First-principles data

Task: estimate the r2SCAN meta-GGA result for In3AlS4Se2 (Cm).
Answer: largest normal-mode wavenumber at the simulation cell's Brillouin-zone center 451.9 cm⁻¹ and mixing energy relative to In2S2Se and Al2S2Se in the I41md structure -2.638 meV/atom

Task: estimate the HSE06 hybrid DFT result for Al3PtHf2 (Cmmm).
Answer: Debye temperature derived from elastic moduli 363.3 K

Q: What does DFT (PBEsol) give for Ru3Ti2Sb2 (R3m)?
A: The enthalpy of formation is -0.57 eV/atom.

Q: What does BEEF-vdW give for Zn2Hg2Se3Te (Cm) (+2.4% (001) biaxial strain)?
A: The strain energy E_s is 5.531 meV/atom and the mean in-plane normal stress in the tension-positive convention is 1.282 GPa.

Task: estimate the HSE06 hybrid DFT result for Sc2GaInN4 (R3m).
Answer: calculated VBM–CBM gap 2.35 eV

Task: estimate the HISS result for Ge3Si2 (I41/amd).
Answer: mean atomic volume 21.3 Å^3/atom

Task: estimate the GAM result for calcium trisulfide (Aea2) (-0.75% (001) biaxial strain) (remark: without LO-TO splitting).
Answer: highest-frequency Γ mode without LO–TO splitting 541 cm⁻¹

Q: What does DFT (PBEsol) give for Sn2NbBa3O9 (P-3m1)?
A: The enthalpy of formation is -2.49 eV/atom.